First-principles data

SrY₂Ni₄Ga₂ (space group C2/m, monoclinic)
functional: PBEsol
wavenumber of the lowest-lying optical phonon at the Brillouin zone centre (negative if imaginary): 87.93 cm⁻¹

Sc₃Ru₃BP₂ (space group P6̄2m, hexagonal)
functional: SevenNet-0 (machine-learned potential)
wavenumber of the lowest-lying optical phonon at the Brillouin zone centre (negative if imaginary): 106.5 cm⁻¹

SrPdSi₃ (space group I4mm, tetragonal)
functional: PBEsol
wavenumber of the lowest-lying optical phonon at the Brillouin zone centre (negative if imaginary): 127.7 cm⁻¹

CsRbO₂Cl (space group Cm, monoclinic)
functional: MACE-MPA-0 (machine-learned potential)
wavenumber of the lowest-lying optical phonon at the Brillouin zone centre (negative if imaginary): 46.46 cm⁻¹

In3PSb2 (space group P-3m1)
functional: PET-MAD-S 1.6 (machine-learned potential)
wavenumber of the lowest-lying optical phonon at the Brillouin zone centre (negative if imaginary): 53.54 cm⁻¹

RhPt3Pd3 (space group R-3)
functional: SevenNet-0 (machine-learned potential)
wavenumber of the lowest-lying optical phonon at the Brillouin zone centre (negative if imaginary): 62.21 cm⁻¹

PtSbAs (space group P2₁3, cubic)
functional: PBEsol
wavenumber of the lowest-lying optical phonon at the Brillouin zone centre (negative if imaginary): 83.15 cm⁻¹

TiNb₂As (space group I4̄, tetragonal)
functional: PBEsol
wavenumber of the lowest-lying optical phonon at the Brillouin zone centre (negative if imaginary): 54.16 cm⁻¹

Mn₂Fe₃Ni₂ (space group C2/m, monoclinic)
functional: PET-OMat-S (machine-learned potential)
remark: not the ground state
wavenumber of the lowest-lying optical phonon at the Brillouin zone centre (negative if imaginary): 118.6 cm⁻¹

Cr₄Fe₅ (space group I4/mmm, tetragonal)
functional: PBEsol
wavenumber of the lowest-lying optical phonon at the Brillouin zone centre (negative if imaginary): 145.8 cm⁻¹

Ir2CoZn (space group R3m)
functional: PBEsol
wavenumber of the lowest-lying optical phonon at the Brillouin zone centre (negative if imaginary): 72.47 cm⁻¹

Sr₆GeN₂ (space group C2/m, monoclinic)
functional: PET-OMat-S (machine-learned potential)
wavenumber of the lowest-lying optical phonon at the Brillouin zone centre (negative if imaginary): 53.36 cm⁻¹